We ran r2SCAN + one-dimensional multiphonon theory with HSE06 coupling on a pair made of a gallium-site vacancy and a substitutional iron impurity at the gallium site in gallium nitride (spin magnetic moments of 5 and 6 μB in charge states -1 and -2, respectively) (remark: may be a broken-symmetry spin state; the spin is unsure; a lower electronic state was found; from an extrapolated curve; other routes probably dominate; such values missed their lab check badly, and real capture can be far faster) and found that its hole capture cross-section σp at 300 K via direct multiphonon emission, defect charge q = -2 before capture is 6e-20 cm².
When a Zn atom (bonded to 4 O; 3.07 Å from the defect) at interstitial H (charge +1; as a hydroxyl; nearest metals Ga at 2.4 Å, Ga at 2.5 Å, Ga at 2.6 Å, Zn at 2.9 Å and Zn at 3.1 Å) in non-crystalline Ga-Zn oxide of metal composition Ga:Zn = 1:1 is calculated with r²SCAN (remark: such values missed their lab check; a learned potential made the glass; includes a lasting rearrangement of the glass), the QCC C_Q for Zn-67 is 26.1 MHz and the quadrupolar asymmetry is 0.80.
We ran ωB97M-V/SMD//B3LYP-D4 on the second transition state in the aqueous cleavage of the Si-Si bond of SiH(OH)-Si on an edge of a ten-atom cage cut from silicon and capped with H, as on a (100) face (a cluster model of silicon) by HF2⁻ with NH4⁺ (3 further explicit waters, etchant at 1 mol/L, its parts already together, associative path; at this point: Si-Si breaks) and found that its Si-Si Wiberg bond order (bond to the leaving group) is 0.10, its net atomic charge of the silicon centre from intrinsic atomic orbitals is 1.27 e and its IAO charge on the leaving Si is -0.42 e.
When Be on Ti's site in TiSi (Pnma) is calculated with r²SCAN (remark: not checked against measurements), the solution energy of Be relative to bulk Be and bulk Ti is 3.45 eV.
We ran r2SCAN+rVV10 on the band of the rock of CH3 bonded to N (mixed with the antisymmetric N-C stretch of CH3 bonded to N; the 2nd highest in wavenumber of 4 such; 10 modes per cell) at the reacting site after the step Hf(NMe2)4 → Hf(NMe2)3* + NMe2* on bare Ru(0001) (1.0 nm² cell) (remark: not checked against measurements; the product may have lower forms) and found that its surface-normal component of the infrared intensity per cell is 2.9 km/mol.
We ran LAK on r2SCAN geometries on an O atom (bonded to 3 Ga; to 4 Ga without the defect; 1.79 Å from the defect) at an O vacancy with one H 2.9 Å away (charge -1; as H on metal; the missing O was bonded to 4 Ga; the metals nearest to the vacant site are Ga at 1.4 Å, Ga at 1.5 Å, Ga at 2.4 Å, Ga at 3.5 Å and Ga at 3.8 Å) in amorphous In-Ga oxide (In:Ga = 1:5) (remark: such values missed their lab check; a learned potential made the glass; metals trap two of the electrons, and in HSE06 such forms are almost never as stable as charge +1) and found that its C_Q(¹⁷O) is 4.33 MHz.
When a pair made of fluorine in an interstitial position and a substitutional hafnium impurity at the silicon site in low quartz (silica) (overall spin moment 0 μB when the defect charge is +1, 1 μB when it is 0, metastable arrangement when it is 0) is calculated with DD-r2SCAN (remark: it has rearranged away from the named sites; the same atoms are lower as another defect; a lower electronic state was found; such values missed their lab check), the vertical emission energy for radiative electron capture at charge state +1 is 0.61 eV and the E_opt (vertical), hole photoionization to the valence band from charge +1 is 9.97 eV.
When the gas-phase ion-pair formation e⁻ + NEtMe2 → NMe2⁺ (rearranged) + C2H5⁻ + e⁻ (parent molecule: ethyldimethylamine) is calculated with PBE0-D3(BJ)//ωB97X-D3(BJ) (remark: not checked against measurements), the thermodynamic threshold (T = 0 K) is 9.38 eV.
When an O atom (neighbours Zn at 1.92 Å (which has 3 O), Ga at 2.10 Å (5 O), In at 2.10 Å (5 O), In at 2.58 Å (6 O); 3.3 Å from the defect) at an O vacancy (charge 0; the missing O was bonded to 1 In, 1 Ga and 1 Zn; nearest metals Ga at 1.5 Å, In at 1.7 Å, Zn at 2.3 Å, In at 3.2 Å and Zn at 3.4 Å) in amorphous mixed oxide of indium, gallium and zinc in the atomic proportions 4:2:3 (broadening = 1 eV, energy calibrated to expt. ZnO peak) is calculated with LAK with a full core hole on r2SCAN geometries (remark: not checked against measurements; a learned potential made the glass), the maximum cross-section σ_max of the 1st of 3 O K-edge absorption peaks is 1.01 Mb, the cross section at the 2nd of 3 maxima in the O K-edge NEXAFS is 0.72 Mb and the O K-edge NEXAFS cross section at the 3rd of 3 maxima is 0.74 Mb.
We ran PBEsol on the band of the C-H stretch of CH3 bonded to Mo and Si (the lower in wavenumber of 2 such; 2 modes per cell) at the reacting site after the step SiMe3(NMe2) → SiMe3* + NMe2* on bare Mo(110) (1.1 nm² cell) (remark: such values missed their lab check in r2SCAN+rVV10; the product may have lower forms) and found that its mean harmonic wavenumber weighted by IR intensity is 2420 cm⁻¹.
When ruthenium at a substitutional site in cubic diamond (carbon) (charge -1, spin 1/2, about C3v symmetry, nucleus: C with 4 C at 1.50 to 1.56 Å and 1 Ru at 2.47 Å, 2.47 Å from the atom with the most spin, mean of 3 alike) is calculated with r2SCAN on HSE06 geometries (remark: in a test radical the isotropic part was over 25% off the all-electron value), the isotropic ¹³C hyperfine coupling constant is -8.42 MHz and the anisotropic ¹³C HFC A_aniso (A∥ = A_iso + 2A_aniso) is -0.81 MHz.
When a bilayer of BiTeBr (Te-Bi-Br from the bottom) in AbC AbC stacking (site order: bottom to top, uppercase = anion) is calculated with LDA (remark: not checked against measurements), the distance from the top atomic plane of the lower layer to the bottom atomic plane of the upper layer is 2.851 Å, the electrostatic potential jump from the vacuum below to the vacuum above is -1374.0 mV, the interlayer C-mode frequency (rigid-layer approximation) is 15.1 cm⁻¹ and the rigid-layer breathing mode frequency is 24.5 cm⁻¹.
We ran PBEsol on HSE06 geometries on Ga on Al's site next to a vacancy of Al in α-Al2O3 (R-3c) (charge 0, spin 3/2, about C1 symmetry, nucleus: O with 2 Al at 1.87 to 1.93 Å and 1 Ga at 2.03 Å, with the most spin) (remark: a state with opposed spins is lower; the ground state is unsure) and found that its ¹⁷O A_iso is -8.68 MHz, its axial component of the ¹⁷O hyperfine tensor, (A∥ − A_iso)/2 is -29.7 MHz, its ¹⁷O quadrupolar coupling constant CQ is -8.64 MHz and its spin density integrated over the atom's Voronoi cell is 0.593 electrons.
When O migration toward the Co/Si-terminated (110) face of CoSi₂ from just beneath it (O coverage 1.2 nm⁻², lowest-energy subsurface site (depth ≤ 2.15 Å) → lowest-energy adsorption site) is calculated with BEEF-vdW on rescaled rev-vdW-DF2 geometries (remark: not checked against measurements; a lower route may have been missed), the zero-point-exclusive overall barrier height is 0.70 eV.
We ran rev-vdW-DF2//r2SCAN+rVV10 on the removal of one surface atom as IrO3(g) on clean Ir(111) surface after uptake of 15.7 O atoms/nm² (0.76 nm^2 surface supercell) (remark: not checked against measurements; a rebuilt layer, which a real surface needn't reach; an upper bound) and found that its minimum removal energy over the sites sampled, any ligands coming from the surface is 2.37 eV.
When S_O near the amorphous HfO₂/MoS₂ monolayer heterointerface (d = 1.4 Å from interface 2 into a-HfO₂, local coordination 3 × Hf) is calculated with TASK (remark: one site in one model; includes a wider rearrangement of the stack; the same calculation in HSE06 missed its lab check), the spacing of the (q/q−1) and (q+1/q) charge transition levels, U_eff = ε(q/q−1) − ε(q+1/q), at q = +1 is -1.33 eV.